Computed values

At the SCAN+rVV10 level, TaCuNi [P63/mmc] shows an electronic DOS in a window of about ±0.2 eV centered on the Fermi energy of 0.652 states/eV per atom.
At the PET-OMAD-S (machine-learned potential) level, AgGaGeS4 [I-4] shows a min. optical phonon freq. at Γ (imag. as negative) of 61.69 1/cm.